Computed values

Crystal & System & Theory & Remark & Isotropic HFCC for lanthanum-139 [MHz] & Anisotropic ¹³⁹La hyperfine coupling constant b (A∥ = a + 2b) [MHz] \\
\hline
A-type La$_{2}$O$_{3}$ & pair made of substitutional F on the O site and substitutional Al on the La site, charge 0, spin 1/2, on the O site with 6 La at a mean 2.73 Å, about C1 symmetry, nucleus: La with 6 O at 2.34 to 2.94 Å and 1 F at 2.72 Å, with the most spin & DD-PBE0 on HSE06 geometries & the cell is far too small for this state; the isotropic part lacks core polarization & 51.5 & 9.85 \\